1. Re<sub>3</sub>MoTe<sub>8</sub> (space group Pm): PBE+D3(BJ) average bond length from Re to its 8 closest atoms 2.765 Å